- fluorite MgF2 (Fm-3m), -3% uniaxial strain along [110]: vdW-DF-cx strain-induced change in total energy 1.793 meV atom⁻¹, stress along the uniaxial loading direction (positive for tension) -1.889 GPa
- ordered Sr0.5Ca0.5SnO3 (P4/mmm): PBE V/N 13.7 Å3/atom
- BiAuH2F2 (R3m): PBE+D3(BJ) (remark: doubtful) V/N 15.3 Å3/atom
- ScHf2Nb (Pmm2), under biaxial strain of +0.75% in the (001) plane: rSCAN calculated electronic band gap 0.00 eV
- TiSiC2 (R3m), -0.8% uniaxial strain along [0001]: PBE calculated electronic band gap 1.29 eV
- ordered Hf0.75Zr0.25O2 (Amm2): WC (remark: doubtful: it includes the strain energy of another functional's geometry) ΔE relative to the I-42m configuration -0.012 meV atom⁻¹
- CuWMoAl (F-43m): PBE electronic density of states near the Fermi level (within about 0.2 eV) 0.553 states/eV per atom, Fermi velocity averaged over the Fermi surface 5.132 10⁵ m/s, Hill shear modulus 41.61 GPa, isotropic Young's modulus in the Voigt–Reuss–Hill (VRH) scheme 116.4 GPa, elastic stiffness constant C11 206.7 GPa, elastic stiffness constant C12 185.4 GPa
- B2 ruthenium monosilicide, lattice fixed to that of RuAl: BLYP Fermi velocity averaged over the Fermi surface 8.545 10⁵ m/s, elastic stiffness constant C11 337.6 GPa
- L12 Ni3Fe (Pm-3m): LDA magnetic moment 1.15 Bohr magnetons per atom [measured: saturation moment per atom = 1.22 μB (single crystal, 300 K, atomically ordered, volume magnetization)]
- ordered Hf0.5Zr0.5O2 (Pmmn), under biaxial strain of -3% in the (001) plane: PBEsol d_max from Hf to its first coordination shell 2.032 Å, lattice strain perpendicular to the (001) planes 1.542 %
- ZnSnO3 (C2/m), -3% uniaxial strain along [001]: PW91 strain-induced change in total energy 3.201 meV atom⁻¹, stress along the uniaxial loading direction (positive for tension) -2.584 GPa
- cubic double perovskite Cs2AgInI6: PBE D_calc 4.772 g/cc, mean nearest-neighbor separation 3.242 Å, lattice parameter along the a axis 12.03 Å, ⟨d⟩ from the I site to its 2 NNs 3.007 Å